Q: What does r2SCAN+U give for NaNiF₄ (Immm)?
A: The magnetic moment is 0.0 Bohr magnetons per atom.

Task: estimate the hybrid DFT (HSE06) result for Mg₃AsP (P3m1).
Answer: calculated minimum direct energy gap 2.17 eV

Task: estimate the DFT (r2SCAN) result for NaFe3Pd4 (Pmmm).
Answer: maximum local magnetic moment 3.39 μB, saturation magnetization 1.10 T and spin polarization ratio at the Fermi energy (absolute value) 67 %

Q: What does DFT (r2SCAN) give for Mn₂Ge (P6₃/mmc)?
A: The volume per atom is 14 A^3/atom.

Q: What does DFT (r2SCAN) give for LiTaOS (R-3m)?
A: The enthalpy of formation is -1.9 eV per atom.

Q: What does DFT (PBE) give for Li₂NpAs₂ (I4/mmm)?
A: The ρ_calc is 7.27 g/cm3, the formation energy with respect to competing phases is 90 meV per atom, the atomization energy per atom is 3.46 eV per atom and the density of states at the Fermi level is 1.10 per eV per atom.

Task: estimate the r2SCAN linear response, Monte Carlo result for half-Heusler MnNiSb (F-43m) (transition: Curie).
Answer: Curie temperature from linear response 930 K
In the lab, it shows a Curie temperature of 728 K (half-Heusler).

Task: estimate the DFT (PBE) result for KNiBr₃ (P6₃/mmc) (compare: mixture).
Answer: volume per atom (PBE) 29.06 A^3/atom, energy of formation calculated with the PBE functional -0.920 eV per atom and highest PBE-calculated magnetic moment on any atom 1.38 μB

Task: estimate the DFT (r2SCAN) result for Mn₄FeAl₈ (Immm).
Answer: magnetic moment 0.0 Bohr magnetons per atom

Q: What does DFT (r2SCAN) give for BaMnN2 (I-42d)?
A: The ρ_calc is 5.86 g/cm3, the formation energy with respect to competing phases is 146 meV per atom, the atomization energy per atom is 4.38 eV per atom and the density of states at the Fermi level is 0.19 per eV per atom.

Task: estimate the G₀W₀@HSE06 result for rhombohedral lanthanum cobalt manganite (start: HSE06).
Answer: QP energy gap E_g from HSE06-based G0W0 2.63 eV, spin-conserving E_g^dir (G0W0/HSE06) 3.34 eV, energy separation between spin-up and spin-down conduction band minima from one-shot GW on HSE06 0.42 eV and energy separation between spin-up and spin-down valence band maxima from one-shot GW on HSE06 0.33 eV

Task: estimate the DFT (r2SCAN) result for NaZnAl (Imma).
Answer: calculated E_g 0.0 eV

Task: estimate the r2SCAN+U result for Co₂CrAsO₆ (R3).
Answer: ρ_calc 5.71 g/cm3

Task: estimate the r2SCANh result for Ag2Zn2TeO6 (C2/m).
Answer: magnetic moment 0.0 Bohr magnetons per atom

Q: What does DFT (r2SCAN) give for Pb₂ZnTeO₆ (Fm-3m)?
A: The enthalpy of formation is -1.3 eV per atom.

Task: estimate the r2SCAN+rVV10 result for RaSnSe₂S (Pnma).
Answer: magnetic moment 0.0 Bohr magnetons per atom